Computed values

SCAN predicts that In2Cu (I4/mcm, No. 140) (at a pressure of 20 GPa) (remark: doubtful: it includes the strain energy of another functional's geometry) has an enthalpy relative to the Fm-3m structure of -62.53 meV/atom.